Simulation summary

Compound & Case & Method & Remark & Result \\
\hline
β-Si3N4(0001) slab carrying 6.0 OH and 6.0 NH surface groups per nm² & reaction O-[C4H12NSi]* + Hf(NMe2)4 → O-Hf(NMe2)3* + [C4H12NSi]NMe2 (Hf(NMe2)4 = tetrakis(dimethylamido)hafnium) at a full inhibitor layer of bis(dimethylamino)dimethylsilane (bound by SiMe2(NMe2)2 + H* → SiC4H12N* + C2H7N; 2.0 per nm²), at a gas pressure of 10 Pa, in a 1.50 nm² simulation cell & transition-state theory on rev-vdW-DF2//r2SCAN+rVV10 & not checked against measurements; from a constrained structure, not a true saddle; the final products' energy is unknown; the slab has a lower form; with estimated vibrations & base-10 logarithm of the per-site net rate in s⁻¹ at 150 °C, assuming no competing reactions -42.9; base-10 logarithm of the per-site net rate in s⁻¹ at 250 °C, assuming no competing reactions -35.3; base-10 logarithm of the per-site net rate in s⁻¹ at 350 °C, assuming no competing reactions -30.1 \\
amorphous SiO2 film surface with an areal OH density of 4.1/nm² & reaction [C7H18NO2Si]* + Ru(tmm)(CO)3 → [C7H18NO2Si]Ru(tmm)(CO)2* + CO (Ru(tmm)(CO)3 = tricarbonyl(trimethylenemethane)ruthenium) at a full inhibitor layer of (3-aminopropyl)triethoxysilane (bound by APTES + H* → SiC7H18NO2* + C2H6O; 1.4 per nm²), at a gas pressure of 10 Pa, in a 1.45 nm² simulation cell & transition-state theory on rev-vdW-DF2//r2SCAN+rVV10 & not checked against measurements; an unconfirmed saddle; one patch of a glass that a learned potential made; other bonds change too; the slab has a lower form; with estimated vibrations & base-10 logarithm of the per-site net rate in s⁻¹ at 150 °C, assuming no competing reactions -14.2; base-10 logarithm of the per-site net rate in s⁻¹ at 250 °C, assuming no competing reactions -11.8; base-10 logarithm of the per-site net rate in s⁻¹ at 350 °C, assuming no competing reactions -10.2 \\
amorphous HfO2 film surface with an areal OH density of 6.7/nm² & reaction O-H* + HfCp2Cl2 → O-Hf(C5H5)Cl2* + CpH (HfCp2Cl2 = dichlorobis(cyclopentadienyl)hafnium), at a gas pressure of 10 Pa, in a 1.19 nm² simulation cell & transition-state theory on rev-vdW-DF2//r2SCAN+rVV10 & this method missed its lab check on sticking probabilities; one patch of a glass that a learned potential made; with estimated vibrations & base-10 logarithm of the per-site net rate in s⁻¹ at 150 °C, assuming no competing reactions 1.7; base-10 logarithm of the per-site net rate in s⁻¹ at 250 °C, assuming no competing reactions 1.0; base-10 logarithm of the per-site net rate in s⁻¹ at 350 °C, assuming no competing reactions 0.5; base-10 logarithm of the per-site net rate in s⁻¹ at 450 °C, assuming no competing reactions 0.2 \\
amorphous Al2O3 film surface with an areal OH density of 7.2/nm² & reaction C5H15N2OSi* + H* → C5H16N2OSi at a full inhibitor layer of tris(dimethylamino)(methyl)silane (bound by SiMe(NMe2)3 + H* → SiC5H15N2* + C2H7N; 1.8 per nm²), 1.11 nm² surface unit cell & transition-state theory on HSE06-D3(BJ)//r2SCAN+rVV10 & r2SCAN+rVV10 missed its lab check on layers' densities and losses; one patch of a glass that a learned potential made; the slab has a lower form & base-10 logarithm of the per-site net rate in s⁻¹ at 150 °C, assuming no competing reactions -3.1; base-10 logarithm of the per-site net rate in s⁻¹ at 250 °C, assuming no competing reactions 1.4; base-10 logarithm of the per-site net rate in s⁻¹ at 350 °C, assuming no competing reactions 4.4; base-10 logarithm of the per-site net rate in s⁻¹ at 450 °C, assuming no competing reactions 6.5 \\
bare ruthenium(0001) & reaction [C8H10N]* + HfCp(NMe2)3 → NMe2* + [C8H10N]Hf(C5H5)(NMe2)2* (HfCp(NMe2)3 = (cyclopentadienyl)tris(dimethylamido)hafnium) at a full inhibitor layer of N,N-dimethylaniline (bound by PhNMe2 → C8H10N* + ½ H2; 1.9 per nm²), at a gas pressure of 10 Pa, in a 1.57 nm² simulation cell & transition-state theory on r2SCAN+rVV10 & not checked against measurements; from a constrained structure, not a true saddle; the final products' energy is unknown; with estimated vibrations & base-10 logarithm of the per-site net rate in s⁻¹ at 150 °C, assuming no competing reactions -55.2; base-10 logarithm of the per-site net rate in s⁻¹ at 250 °C, assuming no competing reactions -46.0; base-10 logarithm of the per-site net rate in s⁻¹ at 350 °C, assuming no competing reactions -39.7 \\
bare tungsten(110) & reaction Hf(NEtMe)4 → C12H31HfN4* + H* (by C-H scission; Hf(NEtMe)4 = tetrakis(ethylmethylamido)hafnium) at a full inhibitor layer of butanethiol (bound by BuSH → C4H9* + S* + ½ H2; 2.7 per nm²), less one molecule per cell,, at a gas pressure of 10 Pa, in a 1.48 nm² simulation cell & transition-state theory on r2SCAN+rVV10 & not checked against measurements; a product has no bond to the surface, and might desorb; assumes that the H is carried off; with estimated vibrations & base-10 logarithm of the per-site net rate in s⁻¹ at 150 °C, assuming no competing reactions 3.3; base-10 logarithm of the per-site net rate in s⁻¹ at 250 °C, assuming no competing reactions 1.3; base-10 logarithm of the per-site net rate in s⁻¹ at 350 °C, assuming no competing reactions 0.0 \\
clean TiN(100) & reaction Mo(C6H6)2 → C12H11Mo* + H* (by C-H scission, on the surface's metal atoms), at a gas pressure of 10 Pa, in a 1.16 nm² simulation cell & transition-state theory on r2SCAN+rVV10 & this method missed its lab check on sticking probabilities; a structure isn't fully relaxed & base-10 logarithm of the per-site net rate in s⁻¹ at 150 °C, assuming no competing reactions -3.0; base-10 logarithm of the per-site net rate in s⁻¹ at 250 °C, assuming no competing reactions -2.4; base-10 logarithm of the per-site net rate in s⁻¹ at 350 °C, assuming no competing reactions -1.9; base-10 logarithm of the per-site net rate in s⁻¹ at 450 °C, assuming no competing reactions -1.6 \\
amorphous TiO2 film surface with an areal OH density of 4.1/nm² & reaction O-[C3H9Si]* + Ru(EtCp)2 → O-Ru(EtCp)* + [C3H9Si]EtCp (Ru(EtCp)2 = bis(ethylcyclopentadienyl)ruthenium) at a full inhibitor layer of (dimethylamino)trimethylsilane (bound by SiMe3(NMe2) + H* → SiC3H9* + C2H7N; 3.4 per nm²), at a gas pressure of 10 Pa, in a 1.46 nm² simulation cell & transition-state theory on optB88-vdW//r2SCAN+rVV10 & not checked against measurements; a higher saddle may lie on the way; one patch of a glass that a learned potential made; with estimated vibrations & base-10 logarithm of the per-site net rate in s⁻¹ at 150 °C, assuming no competing reactions -38.2; base-10 logarithm of the per-site net rate in s⁻¹ at 250 °C, assuming no competing reactions -31.2; base-10 logarithm of the per-site net rate in s⁻¹ at 350 °C, assuming no competing reactions -26.5 \\